{"compound": "Co2ZnSi", "space_group": "Fm-3m", "system": "(331) surface", "method": "r2SCAN meta-GGA", "surface formation energy [J m-2]": 2.04}
{"compound": "YScMn3FeGe4", "space_group": "Pmm2, no. 25", "system": "(103) surface", "method": "r2SCAN meta-GGA", "surface formation energy [J m-2]": 1.04}
{"compound": "SrPd2Pt3 intermetallic", "space_group": "P6/mmm, no. 191", "system": "(11-21) surface", "method": "r2SCAN meta-GGA", "surface formation energy [J m-2]": 1.54}
{"compound": "Ti3Sn5S12 (titanium tin sulfide)", "space_group": "Pm, no. 6", "system": "(10-1) surface", "method": "r2SCAN+rVV10", "remark": "may be polar", "surface formation energy [J m-2]": 0.33}
{"compound": "LaPd5 intermetallic", "space_group": "P6/mmm, no. 191", "system": "(21-30) surface", "method": "r2SCAN meta-GGA", "surface formation energy [J m-2]": 1.47}
{"compound": "CdZnSn2As4 (cadmium zinc tin arsenide)", "space_group": "I-4, no. 82", "system": "(211) surface", "method": "r2SCAN+rVV10", "surface formation energy [J m-2]": 0.75}
{"compound": "PtAg6", "space_group": "R-3m", "system": "(10-17) surface", "method": "r2SCAN meta-GGA", "surface formation energy [J m-2]": 1.03}
{"compound": "SnGe2As3", "space_group": "P-3m1, no. 164", "system": "(10-11) surface", "method": "optB86b-vdW", "surface formation energy [J m-2]": 0.49}